First-principles data

| Formula | System | Method | Remark | Result |
|---|---|---|---|---|
| fluorinated hexagonal wurtzite (P6_3mc) ZnO(10-10) with 11.9 F/nm² | ligand transfer F* + AlF(CH3)2 → CH3* + AlF2(CH3), which hands CH3 to a top Zn atom (originally bonded to 4 F and 1 O), 1.34 nm² supercell | HSE06-D3(BJ)//r²SCAN+rVV10 | r2SCAN+rVV10 missed its lab check on barriers; a higher saddle may lie on the way; a more strongly bound state lies off this path; the surface is metastable, as it has a lower form | overall activation energy with desorption included, taken as the largest climb from any state to a later one 1.63 eV |
| biaxially strained H-covered Si(001)-(2×1), ε = −1.5% | reaction H* + H* → H2(g) (recombinative desorption; both atoms leave one Si atom) with both atoms from the first of two neighbouring top atoms that aren't dimerised (SiH-H and SiH-H), 2.29 nm² supercell | r²SCAN+rVV10 | this method missed its lab check on barriers; a higher saddle may lie on the way; includes a rearrangement after desorption | overall reaction barrier, maximum energy rise from any state to a subsequent state, including product desorption 1.94 eV |
| Ge(111) whose top-layer Ge atoms each carry one H | etch step (*Ge)GeH3 + H(g) → *Ge• + GeH4(g) (H• breaking the last Ge-Ge back bond), 1.25 nm² supercell | HSE06-D3(BJ)//r²SCAN+rVV10 with a CCSD(T) cluster correction | this method missed its lab check on barriers; no saddle was found; semilocal DFT tends to lower or remove radicals' barriers | overall activation energy with desorption included, taken as the largest climb from any state to a later one 0.23 eV |
| α-cristobalite SiO2(101) with 4.9 single silanols per nm² | etch step (*O)3SiF + HF(g) + H2O(g) → (*O)2SiF2 + *OH + H2O(g) (HF breaking the Si-O back bond, with H2O as the proton's relay; biaxially strained by -4%), 1.50 nm² cell | HSE06-D3(BJ)//r²SCAN+rVV10 with a CCSD(T) cluster correction | r2SCAN+rVV10 missed its lab check on barriers; a better way to the gas may need less | effective barrier (largest energy rise from an earlier to a later state along the pathway, including desorption) 1.58 eV |
| β-Si3N4(0001) with 6.0 NH2 and 6.0 NH per nm² | reaction N-H* + V(NMe2)4 → N-V(NMe2)3* + HNMe2 (first ligand exchange), 1.50 nm² cell | HSE06-D3(BJ)//r²SCAN+rVV10 | r2SCAN+rVV10 missed its lab check on barriers; includes a rearrangement after desorption | overall reaction barrier, maximum energy rise from any state to a subsequent state, including product desorption 1.45 eV |
| Ru(10-10) with 1.1 F/nm² on the terrace | etch step *RuO2 + *F → RuO2F(g) (the Ru is an adatom, and takes F from the terrace), 0.92 nm² supercell | r²SCAN+rVV10 | not checked against measurements; r2SCAN+rVV10's magnetism here may be an artefact; the open-shell product is less sure | overall activation energy with desorption included, taken as the largest climb from any state to a later one 6.69 eV |